First-principles data

Task: estimate the RPBE at r2SCAN's lattice result for C on O's site next to Si on Hf's site in HfZrO4 (space group Pc) (polar orthorhombic phase, Hf and Zr in alternate (001) planes, charge +2, at a 4-fold site of O, C1 symmetry, local vibrational mode: the highest of 3) (remark: its lab check passed, but had no case like this).
Answer: harmonic wavenumber 985 cm-1

Q: What does BEEF-vdW on rev-vdW-DF2 geometries give for an ordered monolayer of the phosphonic acid C11H25O4P (R-PO(OH)2 → RPO3H* + H*, R = 11-hydroxyundecyl, H* on a surface anion) on clean rutile SnO2 (110) surface (surface density 4.66 molecules per nm², 2 in each cell) (remark: not checked against measurements; sensitive to the slab's thickness; not every molecule is bonded to the surface; a proton has passed between the heads, so the equation gives their average form)?
A: The reaction energy per molecule (from the uncoated surface and the gas, negative if favourable) is -2.83 eV.

Task: estimate the r2SCAN+rVV10 result for a free-standing (001) film of 6 cation layers cut from antipolar orthorhombic (Pbca) HfO2 (indexed on a 10.0 × 5.2 × 5.0 Å cell, bare, doped with 1 Ti for Hf per 52 Å² cell, dopants in the second cation layer) (remark: not checked against measurements).
Answer: solution energy (taking up rutile TiO2 and giving off monoclinic HfO2) 0.299 eV per Ti and change on doping in the vacuum-level step (face near the dopants minus far face) -0.20 eV

Task: estimate the r2SCAN-D4/SMD//B3LYP-D4 result for the aqueous oxidation of the Ga-Sb bond of Ga(OH)2(H2O)-SbH2 (a cluster model of GaSb) by H2O2 (3 further explicit waters, etchant at 1 mol/L, multistep oxidation) (remark: this method missed its lab check; includes the metal's uptake of water; the metal may hold too few waters).
Answer: Gibbs energy of the first transition state relative to the separated reactants (Ga-O forms, Ga-O breaks and 3 H transfers, 25 °C) 21.6 kJ/mol

Task: estimate the PBEsol result for Zr randomly substituted for Al in CuAl2 (space group I4/mcm, #140) (4% of Al sites, equivalent to 2.9 per 100 total lattice sites) (remark: many defects may have changed form on relaxing).
Answer: root-mean-square displacement of the atoms from their lattice sites 0.22 Å and largest principal strain against the perfect crystal at equal volume (in any cell, uncertain by up to 2 points) 0.9 %

Task: estimate the r2SCAN+rVV10//rev-vdW-DF2 result for the reaction Mo(CH2CHCH2)Cp(CO)2* → Mo(CH2CHCH2)Cp(CO)* + CO* on Mo(110) precovered with 9.1 CO per nm² (lateral cell area: 1.75 nm²) (remark: the same calculation in rev-vdW-DF2 missed its lab check on clean surfaces' barriers).
Answer: activation barrier from the adsorbed reactant 1.43 eV and energy of the transition state less that on the clean surface, both relative to the gas 3.36 eV

Q: What does RPBE on rescaled rev-vdW-DF2 geometries give for Pd_Si in tetragonal MoSi2(110) (Mo/Si termination, site depth 4.5 Å) (remark: the same calculation in rev-vdW-DF2 missed its lab check on pure metals)?
A: The substitution energy (Pd taken from solid Pd, Si returned to solid Si) is 2.27 eV.

Q: What does PBEsol on r2SCAN+rVV10 geometries give for a parallel-plate capacitor of wurtzite-type Al0.67Sc0.33N(0001) with both Mo(110) plates grounded (8 cation planes thick, ordered alloy with zigzag chains of the rarer cation, bcc Mo strained to fit the film, abrupt single-domain model, with Ta in place of the metal of the electrode's first plane at its top interface, polarized toward the top interface) (remark: the same calculation in HSE06 missed its lab check)?
A: The electron barrier (interface that the polarization points away from) is 0.82 eV, the electron barrier (interface that the polarization points toward) is 1.18 eV, the hole barrier (interface that the polarization points away from) is 2.04 eV and the hole barrier (interface that the polarization points toward) is 1.68 eV.

Q: What does HSE06 on r2SCAN geometries give for a Ga atom (neighbours O at 1.85, 1.86, 2.04 and 2.12 Å; H at 1.67 Å; nearest metal Ga at 3.10 Å; 1.67 Å from the defect) at an O vacancy holding two H (charge +2; as one H on metal and a hydroxyl; the missing O was bonded to 2 In and 2 Ga; nearest metals Ga at 2.0 Å, In at 2.3 Å, Ga at 2.3 Å, In at 3.0 Å and In at 3.3 Å) in amorphous In-Ga oxide (In:Ga = 1:1) (remark: such values missed their lab check; a learned potential made the glass; the sign means little, as η is near 1)?
A: The quadrupole coupling C_Q of ⁷¹Ga is 26.6 MHz and the field-gradient asymmetry η is 0.93.

Q: What does PBEsol on HSE06 geometries give for Al on Si's site next to interstitial Li in α-quartz SiO2 (space group P3221) (charge -1, spin 1/2, about C1 symmetry, nucleus: O with 2 Si at 1.60 to 1.67 Å, 1.67 Å from the atom with the most spin) (remark: this charge is never the stable one)?
A: The isotropic ¹⁷O hyperfine coupling a is -96.2 MHz, the axial ¹⁷O hyperfine coupling b (A∥ = a + 2b) is -13.8 MHz, the quadrupole coupling eQVzz/h of ¹⁷O is -4.67 MHz and the net spin on the atom (in its Voronoi cell) is 0.110 electrons.

Task: estimate the r2SCAN ΔSCF on r2SCAN+rVV10 geometries result for a C atom (bonded to H and 2 C; one of 9 alike) of intact adsorbed Mo(C6H6)2 on Ru(0001) with one hcp-bound O atom per four top-layer Ru atoms (2×2 periodicity) (at a coverage of 0.99/nm²) (remark: not checked against measurements; partly dissociated, with a bond stretched by over 18%; at best metastable, as a reacted form is lower; a bond of the surface opens).
Answer: core-level C 1s binding-energy shift (relative to C bonded to H, 2 C and Mo in gaseous Mo(C6H6)2, after adding the adsorbate-free surface's work function) -0.57 eV, initial-state part of the C 1s shift (relative to C bonded to H, 2 C and Mo in gaseous Mo(C6H6)2, after adding the adsorbate-free surface's work function) 1.55 eV and final-state (screening) part of the C 1s shift (relative to C bonded to H, 2 C and Mo in gaseous Mo(C6H6)2, after adding the adsorbate-free surface's work function) -2.12 eV

Task: estimate the one-shot HSE06 on r2SCAN+rVV10 orbitals and geometries result for a free-standing (101) film of 6 cation layers cut from tetragonal (P42/nmc) HfO2 (indexed on a 3.6 × 3.6 × 5.2 Å cell, with 2 H2O taken up on each face, doped with 2 N for O and 1 O vacancy per 45 Å² cell, dopants in the second cation layer at the face with the lower vacuum level before doping) (remark: not checked against measurements; includes the doped film's leaving its phase).
Answer: solution energy (taking up NH3 and giving off H2O) 2.367 eV per N